Computed values

crystal	symmetry	experimental value	functional	calculated band gap [eV]
Ca$_{2}$K$_{2}$Si$_{2}$O$_{7}$	P6$_{3}$/mmc	-	HSE	4.40
GaCdAsS	R3m	-	HSE06+D3	1.60
AgAl3P2Te2	P-4m2	-	G0W0 with spin-orbit coupling	1.60
monoclinic MnSb$_{2}$S$_{4}$	C2/m	MnSb2S4 (phase not stated): band gap 1.0 eV (600 to 750 K, thermal gap, electrical conductivity)	HSE	1.82